First-principles data

formula; symmetry; case; theory; remark; result
PtNiGe2; Pmn21; +3% uniaxial strain along [001]; GGA-PBEsol; -; DOS at EF 0.379 states/eV per atom
CoP6Te2; P-62m, #189; -; LDA; doubtful; DOS at EF 0.590 states/eV per atom
PbRu2ZrO6; P4/mmm, #123; -; BLYP; doubtful; DOS at EF 0.660 states/eV per atom
zeta′-Ag2Ga; -; at 3 GPa; rSCAN; doubtful; DOS at EF 0.331 states/eV per atom
Ni2GeSi; Pmc2_1, #26; -2.4% strain applied along the [100] axis; GGA-PBEsol; -; "DOS at EF 0.306 states/eV per atom; ΔE vs. the undeformed cell 1.811 meV per atom; uniaxial tensile stress (negative in compression) -1.309 GPa"
Hf3NiSi4; Pm, #6; at 7.5 GPa; r²SCAN; -; DOS at EF 0.424 states/eV per atom
hcp molybdenum; -; -; GGA-PBEsol; -; "DOS at EF 1.259 states/eV per atom; Fermi velocity averaged over the Fermi surface 5.399 10⁵ m/s"
LiAg3; P6_3/mmc, #194; -; GGA-PBE; -; DOS at EF 0.315 states/eV per atom
SnGe; P6_3/mmc, #194; at 4.5 GPa; PBEsol+SOC; -; DOS at EF 0.482 states/eV per atom
PtNiGeSi; Pmn2_1, #31; -; GGA-PBEsol; -; DOS at EF 0.310 states/eV per atom
Cs2HgInF6; Fm-3m; at 3 GPa; GGA-PBE; -; DOS at EF 0.234 states/eV per atom
Ta2NbC3; P-3m1, #164; -; PW91; -; DOS at EF 0.289 states/eV per atom
Mn2PBr; P3m1, #156; -; LDA (VWN); -; "DOS at EF 0.537 states/eV per atom; Fermi velocity averaged over the Fermi surface 1.901 10⁵ m/s; spin polarization around the Fermi energy -37.45 %; largest on-site spin moment 3.470 μ_B"
Mg6LaCu; Amm2; at 1.5 GPa; GGA-PBEsol; -; DOS at EF 0.380 states/eV per atom
Cd4N; Pm-3m, #221; -; r2SCAN+rVV10; -; DOS at EF 0.429 states/eV per atom
KAu5; P6/mmm, #191; -; r²SCAN; -; DOS at EF 0.245 states/eV per atom